{"compound": "bismuth telluride (Bi2Te3)", "space_group": "No. 12", "system": "without spin polarization", "method": "r²SCAN+rVV10", "ρ_calc [g/cm3]": 7.55, "atomization energy per atom [eV/atom]": 2.77, "experiment": "Bi2Te3 (R-3m): cohesive energy 2.34 eV per atom (heats of formation); Bi2Te3 (hexagonal, R-3m): density 7.74 g/cm³ (298 K)"}
{"compound": "Pt2O5Se", "space_group": "No. 11", "method": "r²SCAN+rVV10", "ρ_calc [g/cm3]": 8.87, "energy above the lowest-energy combination of other phases [meV per atom]": 74, "atomization energy per atom [eV/atom]": 4.26}